According to r2SCAN+SOC, monoclinic SrCaGaGeN [P2_1/m] (remark: The undoped crystal's own electrons and holes change the coefficient by 10 μV/K or more up to 10¹⁸ per cm³ at 300 K, up to 10¹⁹ at 600 K and up to 10²⁰ at 900 K, and the second set's often at heavier doping and lower temperature too. Those values hang on the gap, and on giving electrons and holes the same relaxation time. r2SCAN usually makes a gap too narrow. HSE06 gives these bands a gap of 0.49 eV) has an intrinsic charge-carrier density (ni, 300 K) of 5.3e+17 cm^-3, an intrinsic charge-carrier density (ni, 600 K) of 9.7e+18 cm^-3 and an intrinsic charge-carrier density (ni, 900 K) of 3.4e+19 cm^-3. At the r2SCAN+rVV10 and r2SCAN level, BaCu2GeSe4 [P3121] shows a maximum squared thickness-shear coupling factor of 0.1 %, a maximum effective transverse piezoelectric stress constant of a clamped thin film of 0.07 C/m2 and a maximum harvesting FOM (e31,f)²/(ε_0ε_r) of 0.04 GPa.